Simulation summary

Formula & Case & Functional & Remark & Result \\
\hline
In-Ga-Zn oxide (amorphous, 4:2:3 metal atomic ratio) & In atom (bonded to 6 O; 2.85 Å from the defect) at interstitial H (charge +1; as a hydroxyl; nearest metals Zn at 2.3 Å, Zn at 2.4 Å, In at 2.7 Å, In at 2.8 Å and Ga at 2.9 Å) & HSE06 on r2SCAN geometries & such values missed their lab check, which had only other elements; a learned potential made the glass; the structure isn't a minimum in HSE06; includes a lasting rearrangement of the glass & C_Q(¹¹⁵In) 220 MHz \\
pristine Ru(0001) & C atom (in C13H17HfO; bonded to H, 2 C and Hf; one of 6 alike) of reacted Hf(MeCp)2Me(OMe) (split into C13H17HfO (on Ru) and CH3 (on Ru)), coverage 0.63 per nm² & r2SCAN ΔSCF on r2SCAN+rVV10 geometries & its lab check passed, but had no case like this; other products may be lower; a charge-transfer final state, so the main line may lie higher & C 1s core-level binding energy (CLBE, Fermi-level reference, aligned to one measured peak) 284.67 eV \\
hydrogenated amorphous silicon nitride (SiN:H) with 20% H (modelled as Si44N62H26) & reaction Si-H + HBr → Si-Br + H2 of one molecule with one Si-H bond, at one 1.48 Å bond picked for a low transition state, with the attacked Si bonded to H at 1.48, N at 1.74, N at 1.75 and N at 1.78 Å, and the leaving H to 1 Si & PBE0-D3(BJ) on r2SCAN+rVV10 geometries & the glass is a bond-switching model & calculated supercell bandgap at the Γ point prior to insertion of the molecule 5.20 eV; calculated Γ-point band gap of the supercell in the pre-reaction complex 5.19 eV; calculated supercell bandgap at the Γ point in the transition state 4.93 eV; calculated Γ-point band gap of the product supercell 5.26 eV \\
complex of substitutional magnesium on the titanium site and one oxygen vacancy at a (100) 180° domain wall in tetragonal BaTiO$_{3}$ & with a and b clamped to SrTiO3, charge 0, defect at (0.5, 0.5, 0.5) and (0.5, 0.5, 0) of the non-polar parent's cell, one defect per 65 Å² of wall, wall moving held flat & r2SCAN on r2SCAN+rVV10 geometries & not checked against measurements; the defect partly reverses its neighbours & easier-direction activation barrier for a domain-wall step across the defect 0.125 eV; ΔE‡ of the domain-wall step through the defect, harder direction 0.134 eV; largest overall uphill energy for the domain wall to get past the defect, easier of the two directions 0.340 eV; highest overall energy barrier for domain-wall motion past the defect in the harder direction 0.372 eV \\